r2SCAN0 run on Al₃PAs₂ (I4̄m2, No. 119) finished: theoretical Eg = 3.0 eV